- Heusler NbRu2Al, point defect Ag(Al), 12.5% Ag-doped: hybrid DFT (HSE06) density of states within about 0.4 eV of the Fermi level 0.274 states/eV per atom
- La8SnSb3Te4 in R-3m, neutral point defect Sb(Te) (site 1 of 2), simulation box of 32 atoms: HSE12s density of states within about 0.4 eV of the Fermi level 0.289 states/eV per atom